Computed values

Compound & System & Method & Remark & Diagonal component of the surface stress tensor along the 5.27 Å cell edge (tension positive) [N/m] & Surface stress τ transverse to the 5.27 Å unit-cell edge (τ > 0 tensile) [N/m] & Unsigned shear surface stress along the cell's 5.27 Å side [N/m] \\
\hline
freestanding Hf$_{0.5}$Zr$_{0.5}$O$_2$ membrane with (110) faces and 8 cation layers, derived from the monoclinic P21/c polymorph & Hf/Zr in alternate layers, double-sided adsorption, 3 HCl per side, cell area 38 Å² & r²SCAN+rVV10 & not checked against measurements & -1.47 & -2.17 & 0.79 \\